{"formula": "gaseous W(C2Me2)(CO)5⁻", "case": "doublet, in loosely held pieces, anion of: (2-butyne)pentacarbonyltungsten", "xc": "ωB97X-D3(BJ)", "charge on the W atom from Hirshfeld population analysis (HPA) [e]": 0.00, "W Hirshfeld spin population": 0.24}